{"compound": "CaIrSn2", "space_group": "Cmcm", "method": "r2SCAN", "mean atomic volume [A^3/atom]": 22.3}
{"compound": "tetragonal GaCd2LiS4", "space_group": "#82", "method": "PBEsol+D3(BJ)", "reciprocal of the direction-averaged inverse hole effective mass [mₑ]": 0.487}
{"compound": "monoclinic SnCdPb6Se8", "space_group": "#10", "method": "SevenNet-0 (machine-learned potential)", "G_VRH [GPa]": 18.43, "Hill-averaged Young's modulus [GPa]": 48.34, "Hill-averaged Poisson ratio": 0.311, "longitudinal acoustic velocity (polycrystalline average) [km s⁻¹]": 2.983, "polycrystalline transverse sound velocity [km s⁻¹]": 1.561, "Debye temperature (elastic) [K]": 169.4}
{"compound": "tetragonal InKSe2", "space_group": "#122", "method": "LDA", "remark": "doubtful: it relaxed to a cell whose proportions differ from the given one's by over 8%", "reciprocal of the direction-averaged inverse hole effective mass [mₑ]": 0.458}